compound & case & method & remark & log₁₀ of the equilibrium fractional surface coverage of the undissociated molecule at 250 °C, reactions excluded \\
\hline
methylated amorphous SiO2 with 2.8 Si-CH3/nm² and 1.4 OH/nm² (model of SiOCH) & bis(cyclopentadienyl)ruthenium adsorbed on a full inhibitor layer of bis(dimethylamino)dimethylsilane (bound by SiMe2(NMe2)2 + H* → SiC4H12N* + C2H7N; 0.7 per nm²), 1.45 nm² cell, gas at 10 Pa & transition-state theory on r2SCAN+rVV10 & not checked against measurements; one patch of a glass that a learned potential made; the slab may have a lower form; with estimated vibrations & -7.2 \\